With DFT-HSE06, we obtain for K substituting for C (K_C) in 4H-SiC (2b site, CN = 4 (Si), d_avg = 1.88 Å) (remark: a lower state may be missing; the host's gap may be too narrow) a double donor level (2+/+) above E_v of 1.44 eV and a double donor level (2+/+) below E_c of 1.70 eV. Calculations on Se-site P in free-standing 1T-SnSe2 single layer with DFT-HSE06 (remark: the same atoms are lower as another defect; such values missed their lab check) yield a transition level (+/−) above E_v of 0.95 eV, a transition level (+/−) below E_c of 0.57 eV and a vacuum-referenced (+1/-1) charge transition level of -5.62 eV. With DD-r2SCAN, we obtain for P substituting for O (P_O) in monoclinic HfO2 (3-fold Hf-coordinated O site, mean distance 2.08 Å, total magnetic moment 1 μB for q = +6 and 0 μB for q = +5, metastable configuration for q = +5) (remark: it has rearranged away from the named sites; one charge is never the lowest (negative U); an unsure charge correction) a transition level (6+/5+) above E_v of 1.87 eV and a transition level (6+/5+) below E_c of 4.71 eV. Calculations on Au substituting for W (Au_W) in 2H-WSe2 with DD-RSH-CAM (remark: spin-orbit coupling matters here, and is left out; less sure for a partly filled d or f shell; a charge may not be stable) yield a double acceptor level (−/2−) above E_v of 1.27 eV and a double acceptor level (−/2−) below E_c of 0.24 eV. With G0W0@r2SCAN + r2SCAN+rVV10 relaxation energies, we obtain for Cl on As's site in In3AlAs4 (P-43m) (an ordered alloy) (remark: spin-orbit coupling matters here, and is left out; not converged with the cell's size; not checked against measurements) a transition level (2+/0) above E_v of 0.90 eV. With HSE06 + a hydrogenic model with r2SCAN's band mass, we obtain for Ta substituting for Mo (Ta_Mo) in 3R-MoS2 (remark: spin-orbit coupling matters here, and is left out; less sure for a partly filled d or f shell; this method missed its lab check) an acceptor level (0/−) above E_v of 0.08 eV and an acceptor level (0/−) below E_c of 1.25 eV. Calculations on substitutional Ir on the Mo site in freestanding 2H-MoSe2 monolayer with DFT-HSE06 (remark: the defect holds the carrier little better than the perfect sheet does; such values missed their lab check) yield a double acceptor level (−/2−) above E_v of 2.46 eV, a double acceptor level (−/2−) below E_c of -0.48 eV and a vacuum-referenced (-1/-2) charge transition level of -3.27 eV. With DFT-r2SCAN, we obtain for the N_O defect in a-In-Ga-Zn-O with a cation ratio of In:Ga:Zn = 5:1:6 (on O site, pre-defect bond distances to Ga/In/In = 1.82/2.15/2.16 Å) (remark: a learned potential made the glass; not checked against measurements, and a related check on crystals missed; one site in one model; may include the glass's own relaxation) a transition level (+/−) above E_v of 1.05 eV. Calculations on Gd substituting for Ga (Gd_Ga) in alpha-Ga2O3 (R-3c) with DFT-HSE06 (remark: a charge may not be stable; the host's gap may be too narrow; 4f levels left out) yield a donor level (+/0) above E_v of 0.49 eV and a donor level (+/0) below E_c of 4.14 eV. With DD-RSH-CAM, we obtain for interstitial Zn in wurtzite AlN (P63mc) (remark: a lower state may be missing; this method missed its lab check) a transition level (2+/0) above E_v of 4.74 eV, a transition level (2+/0) below E_c of 1.66 eV, an acceptor level (0/−) above E_v of 6.27 eV and an acceptor level (0/−) below E_c of 0.13 eV. Calculations on As_N in free-standing monolayer h-BN with rev-vdW-DF2 (remark: the electrons may not be bound; such values missed their lab check) yield an acceptor level (0/−) above E_v of 4.77 eV and a vacuum-referenced (0/-1) charge transition level of -1.20 eV. Calculations on the Ti adatom defect in free-standing monolayer WTe2 (2H phase) with dielectric-dependent range-separated hybrid r2SCAN (remark: the same atoms are lower as another defect; a charge is only barely stable; such values missed their lab check) yield a donor level (+/0) above E_v of 0.11 eV, a donor level (+/0) below E_c of 1.79 eV and a vacuum-referenced (+1/0) charge transition level of -5.09 eV. Calculations on Ag substituting for Ge (Ag_Ge) in tetragonal GeSi3 (P-4m2) (alloy with ordered site occupancies) with DD-RSH-CAM (remark: less sure for a partly filled d or f shell; this method missed its lab check) yield a donor level (+/0) above E_v of 0.30 eV, a donor level (+/0) below E_c of 0.60 eV, an acceptor level (0/−) above E_v of 0.58 eV and an acceptor level (0/−) below E_c of 0.32 eV. Calculations on Mn substituting for Zr (Mn_Zr) in tetragonal ZrO2 with G0W0@r2SCAN + r2SCAN relaxation energies (remark: less sure for a partly filled d or f shell; a charge may not be stable; the host's gap may be too narrow; a doubtful quasiparticle; not converged with the cell's size; not checked against measurements) yield a triple donor level (3+/2+) above E_v of 0.69 eV. With DFT-r2SCAN, we obtain for an extra Mo atom in amorphous HfSiO4 (mean over cells' lowest sites) (remark: not checked against measurements; a learned potential made the glass) a transition level (4+/3+) above E_v of 0.91 eV, a triple donor level (3+/2+) above E_v of 2.12 eV and a double donor level (2+/+) above E_v of 3.06 eV. Calculations on C substituting for N (C_N) in β-Si3N4 (P6_3/m) (global-minimum configuration found for each charge state) with DD-r2SCAN (remark: not checked against measurements) yield a donor level (+/0) above E_v of 1.43 eV, a pressure derivative of the (+1/0) level position above the valence-band maximum of 17 meV/GPa and a pressure dependence of the (+1/0) level depth below E_C, d(E_C − E_T)/dP of -3 meV/GPa. With r2SCAN with HSE06 band edges, we obtain for the Si interstitial (Si_i) in zinc-blende AlP (remark: a lower state may be missing; a charge may not be stable) a double donor level (2+/+) above E_v of 1.41 eV, a double donor level (2+/+) below E_c of 0.87 eV, a donor level (+/0) above E_v of 1.60 eV and a donor level (+/0) below E_c of 0.68 eV. With DD-RSH-CAM, we obtain for K substituting for Si (K_Si) in zinc-blende GeSi (remark: not converged with the cell's size) a donor level (+/0) above E_v of 0.36 eV, a donor level (+/0) below E_c of 0.65 eV, an acceptor level (0/−) above E_v of 0.68 eV and an acceptor level (0/−) below E_c of 0.32 eV. With DFT-HSE06, we obtain for Ca substituting for Pb (Ca_Pb) in orthorhombic ZrPbO3 (at the 4h position with 8 O nearest neighbours, average bond length 2.73 Å) (remark: a charge may not be stable; the host's gap is unsure; the carriers may be the host's own) a transition level (0/2−) above E_v of 3.77 eV and a transition level (0/2−) below E_c of 0.12 eV. Calculations on an extra Ca atom in amorphous SiOₓ with x = 1.5 (mean over cells' lowest sites) with DFT-r2SCAN (remark: not checked against measurements; the glass is a bond-switching model) yield a double donor level (2+/+) above E_v of 1.50 eV. With DD-r2SCAN, we obtain for the Ir interstitial (Ir_i) in hexagonal GaN (μ_tot(q = +1) = 0 μB, μ_tot(q = 0) = 1 μB) a donor level (+/0) above E_v of 2.39 eV and a donor level (+/0) below E_c of 1.30 eV. Calculations on Re substituting for Zn (Re_Zn) in rhombohedral ZnInGaO4 (zinc indium gallium oxide) (R3m) with r2SCAN with HSE06 band edges (remark: spin-orbit coupling matters here, and is left out; less sure for a partly filled d or f shell; a charge may not be stable; an unsure finite-size correction; the carriers may be the host's own; the host's gap may be too narrow) yield a transition level (5+/4+) above E_v of 0.16 eV and a transition level (5+/4+) below E_c of 2.87 eV. Calculations on As substituting for O (As_O) in hexagonal GeO2 with DD-RSH-CAM (remark: an unsure finite-size correction; the host's gap may be too wide; this method missed its lab check) yield a transition level (5+/4+) above E_v of 2.98 eV and a transition level (5+/4+) below E_c of 5.68 eV. With r2SCAN with HSE06 band edges, we obtain for Se substituting for O (Se_O) in rutile SnO2 (remark: the host's gap may be too narrow) a donor level (+/0) above E_v of 1.50 eV and a donor level (+/0) below E_c of 1.35 eV.